Calculated properties

CaAl2TiO6 in R-3 | HSE06 hybrid DFT | theoretical minimum direct band gap 5.206 eV
Y3Si2N3O4 in No. 119, constrained to the La3Si2N3O4 lattice | HSE06 hybrid DFT | theoretical minimum direct band gap 3.272 eV